First-principles data

r2SCAN run on Ca3Ga4Al2 [C2/m], (010) surface, 8.8 Å film finished: ⟨dNN⟩ = 2.756 Å, z_max − z_min of the slab's atomic positions = 6.902 Å, minimum atomic pair distance r_min = 2.505 Å
HSE06 run on Zn3Cd2S4Se [P1] finished: enthalpy of mixing ΔH_mix from the I-4 end members Cd5S4Se and Zn5S4Se = 7.760 meV per atom
PBEsol run on MnFe7 [I4/mmm], (100) surface, 7.9 Å film finished: surface energy per unit area = 2.98 J/m²
PBEsol run on NiCu2Si [I-4m2], (100) surface, 9.0 Å film finished: work function Φ = 4.80 eV
BLYP run on (010)-oriented LaCoN3 surface [C2/m], 4.0 Å thick film finished: conduction band minimum below the vacuum level = 2.37 eV
PBEsol run on Au2HgSiSTeSe2 [Cm] finished: ΔEf = -0.12 eV atom⁻¹
LDA run on MgScPt [Pnma] finished: mean density of states in a window of roughly ±0.4 eV centred on EF = 0.667 states/eV per atom
r2SCAN run on Ti4SnSiN2 [P-6m2], As substituting for N, 1 in 8 finished: mean density of states in a window of roughly ±0.4 eV centred on EF = 0.590 states/eV per atom
PET-OMAD-S (machine-learned potential) run on Cd3SSeTe [P63mc] finished: lowest zone-centre optic mode frequency (negative when imaginary) = 11.86 cm-1
r2SCAN run on Nb6Mo5Al [C2/m], Zr substituting for Nb (next to 2 Al, 6 Mo and 6 Nb), 1 in 12 finished: ΔE_sub = 0.28 eV
r2SCAN-L run on (010)-oriented AgSn2Se3 surface [Immm], 5.7 Å thick film finished: work function Φ = 4.74 eV
PBEsol run on Mg3BN3 [P4/mmm], neutral missing Mg atom (5-fold site), 56-atom simulation cell (remark: doubtful: the moment doesn't fit the electron count, so bands are partly filled on this k-mesh) finished: total spin moment per cell = 0.629 μB, largest atomic spin magnetic moment = 0.090 μB
PBEsol run on In2AlF6 [C2/m] finished: mean density of states in a window of roughly ±0.4 eV centred on EF = 0.061 states/eV per atom
HSE06 run on (110)-oriented CdGeN2 surface [I-42d], 6.9 Å thick film finished: surface energy per unit area = 1.58 J/m²
N12 run on (100)-oriented CuAl11 surface [C2/m], 7.2 Å thick film (remark: doubtful: it includes the strain energy of another functional's geometry) finished: surface energy per unit area = 1.01 J/m²
HSE06 run on (100)-oriented ScGeTaO6 surface [P42nm], 9.3 Å thick film finished: calculated bandgap energy = 4.34 eV
r2SCAN run on Sn2Ge5 [P-1], Si atom occupying a Ge lattice site (site 2 of 5), 1 in every 20 substituted finished: mean density of states in a window of roughly ±0.4 eV centred on EF = 0.055 states/eV per atom
r2SCAN run on Y2Pt6Al [C2/m] finished: unit-cell parameter a = 9.595 Å, b-axis length = 5.576 Å, cell parameter along the c axis = 6.239 Å, density = 14.11 g cm⁻³, ⟨dNN⟩ = 2.585 Å, conventional-cell β = 104.1 deg
r2SCAN run on SrMg9Pd3 [P-1], neutral missing Pd atom (next to 8 Mg and 2 Pd), 26-atom supercell, elemental reference states (remark: doubtful: it includes the strain energy of another functional's geometry) finished: ΔEf = 2.52 eV
r2SCAN run on MnFe2PtNi2 [Pm] finished: ΔEf = -0.21 eV atom⁻¹
r2SCAN run on (100)-oriented MgPbS2 surface [C2/m], 22.5 Å thick film finished: surface energy per unit area = 0.19 J/m²
HISS run on (010)-oriented Pb6S2SeTe3 surface [C2/m], 19.7 Å thick film finished: calculated bandgap energy = 1.00 eV
r2SCAN run on Cr2Ti3NbN6 [P3m1], Mo atom occupying a Nb lattice site, 1 in every 4 substituted finished: mean density of states in a window of roughly ±0.4 eV centred on EF = 0.296 states/eV per atom, degree of spin polarisation around EF = -11.62 %, total spin moment per cell = 21.37 μB, largest atomic spin magnetic moment = 2.500 μB
r2SCAN run on (100)-oriented TiTa2W2Mo4 surface [C2/m], 19.2 Å thick film finished: surface energy per unit area = 3.31 J/m²